Computed values

Task: estimate the r²SCAN+rVV10 result for K3Ca2Cl7 (I4/mmm).
Answer: magnetization M 0.0 Bohr magnetons per atom

Q: What does DFT (r2SCAN) give for a neutral nickel-site vacancy (VNi) in CaCu5-type lanthanum pentanickel (No. 191)?
A: The M_tot(with vacancy) − M_tot(pristine) is -0.48 μ_B.

Task: estimate the r²SCANh result for LiCu11(PO4)4 (No. 8).
Answer: volume 11 A^3/atom

Q: What does hybrid DFT (HSE06) give for the barium praseodymium ruthenium oxide Ba2PrRuO6 (No. 12) (remark: 4f levels left out)?
A: The calculated direct band gap is 2.48 eV.

Q: What does a search for surface states (r²SCAN) give for La2GaN3 (C2/c) (face: (1 0 -1))?
A: The calculated portion of the bandgap spanned by surface states is 0.07 eV, the calculated in-gap extent of occupied surface states above the bulk VBM is 0.00 eV and the calculated intrusion of empty surface bands into the bulk gap is 0.07 eV.

Q: What does HSE06+D3 give for PbSb2Te4 (No. 166)?
A: The formation energy from the elements is -0.2 eV atom⁻¹.

Q: What does DFT (r2SCAN) give for half-Heusler ZrPtSn?
A: The volume is 22 A^3/atom.

Q: What does G₀W₀@r²SCAN (with r²SCAN's spin-orbit coupling added) give for the calcium gallium phosphide Ca3Ga2P4 (No. 15)?
A: The calculated lowest direct energy gap at the G0W0 level including spin–orbit interaction is 2.11 eV and the calculated offset of the smallest direct gap above the band gap in G0W0 with SOC is 0.10 eV.

Task: estimate the r²SCAN+rVV10 result for In3AsTeSe2 (No. 8).
Answer: shear modulus μ 17 GPa and elastic modulus (E) 43 GPa

Q: What does DFT (r2SCAN) give for the (151) surface of Hf2CuGe4 (Cmcm)?
A: The electron work function is 4.4 eV.

Task: estimate the DFT (r2SCAN) result for Ba2MgAsP (No. 36).
Answer: volume 32 A^3/atom

Task: estimate the hybrid DFT (HSE06) result for the indium bismuth telluride In3BiTe (No. 11).
Answer: calculated Eg 0.0 eV

Q: What does DFT (r2SCAN) give for beta-GaS (P63/mmc)?
A: The calculated direct band gap is 2.36 eV.
As measured, GaS (P63/mmc) has a smallest direct gap of 3.05 eV (hexagonal).

Q: What does band alignment in G0W0 (on r²SCAN's bands) give for the (010) thallium(I) chloride surface (No. 63)?
A: The quasiparticle ionisation energy (IE) from G_0W_0 is 6.67 eV and the EA (G0W0, most stable surface) is 2.59 eV.

Task: estimate the HSEsol result for BeB2C2 (No. 59).
Answer: calculated direct band gap 1.58 eV, crystal density 2.38 g/cm³ and E_hull (compound itself excluded from the hull) 34 meV atom⁻¹

Q: What does DFT (r2SCAN) give for intermetallic La3Mg3Ru2 (No. 123)?
A: The volume is 25 A^3/atom.